Simulation summary

CaMg14Zr (P4/mmm), neutral O interstitial, 32-atom cell by r2SCAN → largest shift of a host atom 0.042 Å
RbAuSeS2 (110) (C2/c, monoclinic), 10.9 Å film by HSE06 → electron affinity 3.06 eV
LaRh2Si2N (I4/mmm, tetragonal), O-on-N substitution, 1 in 5 by r2SCAN → density of states within about 0.4 eV of the Fermi level 0.363 states/eV per atom
alpha-PbO2, C-on-Pb substitution, 1 in 8 by r2SCAN → mean distance from the doped site to its 6 nearest neighbours 1.865 Å, change in volume per atom 4.348 %
Pb4SnSe5 (100) (C2/m, monoclinic), 12.4 Å film by r2SCAN → electron affinity 3.69 eV
Cd12Zn4S4AsSe11 (P3m1) by r2SCAN → lattice constant a 8.339 Å, lattice constant c 14.00 Å
LaRuPbSi (P21/m) by r2SCAN → lattice constant a 4.562 Å, lattice constant b 4.411 Å, lattice constant c 9.101 Å, density 8.790 g/cm³, mean distance to the nearest neighbour 2.642 Å, mean distance from La to its 14 nearest neighbours 3.390 Å
ordered W0.5Mo0.5Pt2 (110) (P4/mmm, tetragonal), 7.8 Å film by r2SCAN+SOC (remark: doubtful: it includes the strain energy of another functional's geometry) → surface energy 2.65 J/m2
Ti5In4 (110) (I4/mmm, tetragonal), 7.1 Å film by PBEsol → work function 4.33 eV
Bi12SnO20 (I23, cubic), Se-on-O substitution (3-fold site), 1 in 20 by PBEsol → substitution energy 2.11 eV
Al6PAs5 (C222, orthorhombic), Te-on-As substitution (site 1 of 3), 1 in 10 by r2SCAN → computed widest gap near the Fermi level 1.548 eV, computed gap between filled and empty levels 0.000 eV
Ta2MoSi2 (P4/mbm, tetragonal), Al-on-Si substitution, 1 in 12 by HSE06 → substitution energy 0.83 eV
Hf5Co4Pd (P4/mmm, tetragonal) by PBEsol+SOC → net moment 0.24 μB/atom
Cs2Sr4BiSbO10 (C2/m) by vdW-DF3-opt1 → mean electron mass 0.60 m_e
Ta3W (P4/mmm, tetragonal) by PET-MAD-S 1.6 (machine-learned potential) → volume 17.4 Å³/atom
Sn2Si2CGe3 (Cmm2, orthorhombic), neutral Ge vacancy defect (next to 3 Si and 1 Sn), 32-atom cell by r2SCAN → computed gap between filled and empty levels 0.000 eV
Sc2Hf2Co3 (R-3m, rhombohedral), Nb-on-Sc substitution, 1 in 8 by HSE06 (remark: doubtful: it includes the strain energy of another functional's geometry) → substitution energy 0.95 eV
MnCuGa, (11-20) thin film, about 8 Å thick, with Ni for the outermost Cu by HSE06 (remark: doubtful) → work function 4.30 eV
ordered In0.25Al0.75P0.25As0.75 (11-20) (R3m, rhombohedral), 10.1 Å film by r2SCAN+SOC (remark: doubtful: it includes the strain energy of another functional's geometry) → surface energy 0.81 J/m2
TiTaMo2Al8 (Imm2, orthorhombic) by mBEEF → density of states within about 0.4 eV of the Fermi level 0.579 states/eV per atom
W3GeSi5 (Fmm2, orthorhombic), neutral Ge on the W site (next to 3 Ge and 7 Si), 27-atom cell by HISS → density of states within about 0.4 eV of the Fermi level 0.172 states/eV per atom
Sb2SeTe2 (Pnma, orthorhombic), neutral native Se interstitial, 40-atom cell, from the pure elements by r2SCAN (remark: doubtful: it includes the strain energy of another functional's geometry) → defect formation energy 0.63 eV
Hf2S (P6_3/mmc, hexagonal), vanadium-on-Hf substitution, 1 in 16 by PBEsol → substitution energy 1.38 eV
CaZrV2O8 (I-4m2, tetragonal) by G0W0+BSE → binding energy of the lowest direct exciton 0.783 eV, refractive index at 589 nm with excitons 2.116